{"formula": "ordered In0.5Al0.5N", "sg": "Pna2_1", "xc": "HSE06", "calculated least direct gap [eV]": 2.81, "calculated band gap with spin-orbit coupling [eV]": 2.81, "experiment": "In0.5Al0.5N (alloy, wurtzite, P63mc): optical gap = 2.56 eV (film, sputtered on sapphire, degenerate n-type 10^20-10^21 cm-3, Burstein-Moss shifted)"}